We ran HSE06 on Sn<sub>3</sub>Ga<sub>3</sub>Au<sub>2</sub>CuZr<sub>3</sub> in #2 and found that its ΔE<sub>f</sub> is -0.4 eV atom⁻¹.
When In2AlGa3P4Sb2 in Cm is calculated with r2SCAN, the ΔE<sub>f</sub> is -0.3 eV atom⁻¹.
We ran r2SCAN on CsMg4Bi3 in P4/mmm and found that its ΔE<sub>f</sub> is -0.5 eV atom⁻¹.
We ran r2SCAN on tantalum niobium phosphide (TaNb<sub>2</sub>P<sub>3</sub>) in #44 and found that its ΔE<sub>f</sub> is -1.1 eV atom⁻¹.
When intermetallic Be<sub>5</sub>Sc in #191 is calculated with r2SCAN, the ΔE<sub>f</sub> is -0.2 eV atom⁻¹.
We ran LDA on intermetallic Y<sub>3</sub>IrNi<sub>2</sub>Al<sub>3</sub> in #189 (remark: doubtful: it includes the strain energy of another functional's geometry) and found that its ΔE<sub>f</sub> is -0.7 eV atom⁻¹.
We ran LDA on lithium barium scandium arsenide (LiBaScAs<sub>2</sub>) in #119 and found that its ΔE<sub>f</sub> is -1.2 eV atom⁻¹.
When TiTeSe in #8 is calculated with HSE06+D3(BJ), the ΔE<sub>f</sub> is -1.0 eV atom⁻¹.
When CuAsSe in #164 is calculated with LDA, the ΔE<sub>f</sub> is -0.1 eV atom⁻¹.
We ran PET-OMAD-S (machine-learned potential) on intermetallic SrYAg<sub>2</sub> in #123 and found that its ΔE<sub>f</sub> is -0.3 eV atom⁻¹.
We ran PBEsol on Hg<sub>4</sub>Cd<sub>2</sub>TeS<sub>3</sub>Se<sub>2</sub> in #1 and found that its ΔE<sub>f</sub> is -0.3 eV atom⁻¹.
We ran AM05 on intermetallic ZrPdAl<sub>2</sub> in #63 and found that its ΔE<sub>f</sub> is -0.7 eV atom⁻¹.